Simulation summary

| compound | symmetry | functional | result |
|---|---|---|---|
| triclinic AsO4Pd2 | P-1 | r2SCAN meta-GGA | Pd 4d orbital occupancy per atom 8.4; barycentre of the filled part of the Pd 4d band referenced to the Fermi energy -3.03 eV; As 4s orbital occupancy per atom 1.4; barycentre of the filled part of the As 4s band referenced to the Fermi energy -8.10 eV; As 4p orbital occupancy per atom 1.7; barycentre of the filled part of the As 4p band referenced to the Fermi energy -4.67 eV |
| rhombohedral HS2Ta | R3m | r2SCAN+rVV10 | m*_DOS (electrons) 2.5 m₀; effective density of states in the conduction band at 300 K 9.6e+19 cm⁻³; energy difference between the first and second conduction bands 0.65 eV; hole effective mass mh* 0.85 m₀; density-of-states mass md* for holes 3.0 m₀; Nv at 300 K 1.3e+20 cm⁻³ |
| tetragonal MgScY2 | P4/mmm | r2SCAN meta-GGA | lightness in the CIE L*a*b* color space 76; CIELAB a* -2; color parameter b* -2; CIELAB chroma C* 3 |
| Rb2S2 | P-62m | r2SCAN+rVV10 | shortest S–S bond length 2.12 Å; minimum rubidium–sulfur bond distance d_min 3.26 Å |